Calculated properties

Compound, Symmetry, Functional, Remark, net spin moment [Bohr magnetons per atom]
Zr3MoC4, C2/m, r²SCAN, -, 0.00
ZrGeP4, #140, r2SCAN+rVV10, -, 0.00
Re3SnAs6, #64, r2SCAN+rVV10, -, 0.00
rock-salt zirconium carbide, #225, r2SCAN+rVV10, -, 0.00
Tb8MgO8Cl10, P-3m1, r²SCAN, 4f moments left out, 0.00
LiNiSn, R-3m, PBEsol, -, 0.00
CaGdIr2H4, #38, r²SCAN, the magnetic order is undecided, 0.00
yttrium fluoride (YF3), #167, r2SCAN+rVV10, -, 0.00
Ti5Si3N, #193, r²SCAN, -, 0.00
HfBe5, #191, r²SCAN, -, 0.00
Pb2(HF2)(PF6)F2, #2, r2SCAN+rVV10, -, 0.00
bismuth chloride (BiCl3), #58, r2SCAN+D4, -, 0.00
SrCaTl, #62, PBEsol, -, 0.00
Bi2O2ICl, #99, r2SCAN+D4, -, 0.00
ReAsSe, #31, r2SCAN+rVV10, -, 0.00
TlAuS2, I-42d, r²SCAN, -, 0.00
LiTmSn2, P4/mmm, r²SCAN, 4f moments left out, 0.00
K3AsO3, #198, r²SCAN, -, 0.00
ZnZr2N3, #160, r2SCAN+rVV10, -, 0.00
NaBeBO3, P63/m, r2SCAN+rVV10, -, 0.00
LiClF2, #15, r2SCAN+rVV10, -, 0.00
SiCH2Br2, #40, r2SCAN+rVV10, -, 0.00
calcium silicon nitride (CaSiN2), #9, r²SCAN, -, 0.00
CaBC5, C2, r²SCAN, -, 0.00
Ge7SiAs8Se8, #43, r2SCAN+rVV10, -, 0.00
rock-salt tin antimonide, -, PBEsol, -, 0.00
LaCd, #51, r²SCAN, the magnetic order is undecided, 0.15
langasite-type La3Ga5ZrO14, -, r²SCAN, -, 0.00
Na2TlGaTe4, #121, r2SCAN+rVV10, -, 0.00
rubidium disulfide (Rb2S2), #189, r2SCAN+rVV10, -, 0.00
K2PdIF3, Amm2, r²SCAN, -, 0.00
AgScSe2, #166, r2SCAN+rVV10, -, 0.00